r²SCAN predicts that orthorhombic gadolinium nickelate has an atomic volume of 10.7 Å^3/atom.
HSE06 predicts that Li$_{11}$AuMo$_{6}$O$_{24}$ [P1] has a magnetization M of 0.00 μB per atom.
r²SCAN predicts that the (20-21) surface of TbMgPd [P-62m] has a surface formation energy of 1.12 J/m².
r²SCAN+rVV10 predicts that MgSnO$_{2}$(OH)$_{2}$ [C2/m] has an atomic volume of 9.9 Å^3/atom.
r²SCAN gives Y$_{5}$AlTe$_{4}$ [C2/m] a magnetization M of 0.00 μB per atom.
r²SCAN+U gives molybdenum trioxide [P-42$_{1}$c] a ρ of 4.48 g/cm^3 and an energy relative to the most stable decomposition products of -34 meV per atom. When MoO3 (Pnma) is measured, the density is 4.7 g/cm³ (298 K).
r²SCAN predicts that Zn2ScTi2TaO10 [P21/c] has a formation enthalpy of -2.93 eV atom⁻¹.
r²SCAN+rVV10 predicts that BaZrSn [P4/nmm] has a highest magnetic moment on any atom of 0.80 Bohr magnetons, a magnetisation μ$_{0M}$ of 0.00 T, a Fermi-level spin polarization magnitude of 0.00 % and an E(lowest non-FM order) − E(FM) of -7 meV per magnetic atom.
r²SCANh predicts that Sr$_{8}$Sn$_{7}$AsO$_{24}$ [P1] has a ρ of 6.34 g/cm^3 and an energy relative to the most stable decomposition products of 56 meV per atom.
r²SCAN gives In$_{2}$Si$_{4}$O$_{9}$ [P6$_{3}$/m] an atomic volume of 12.4 Å^3/atom.
r²SCAN gives AlRuSi14N32 [P1] a formation enthalpy of -0.50 eV atom⁻¹.
r²SCAN+rVV10 predicts that the InGa$_{3}$Te$_{4}$ (11-20) surface [P3m1] has a surface formation energy of 0.65 J/m².
HSE06 gives SrIr2As2 [P3221] a computed band gap of 0.52 eV.
r²SCAN predicts that the (010) surface of Bi2Sn2O7 [Cc] has a surface formation energy of 1.15 J/m².
r²SCAN+rVV10 gives Zr$_{5}$N$_{6}$F$_{2}$ [R-3m] an atomic volume of 12.0 Å^3/atom.
r²SCAN gives Co$_{2}$Be$_{3}$Si [P4mm] a formation enthalpy of -0.25 eV atom⁻¹.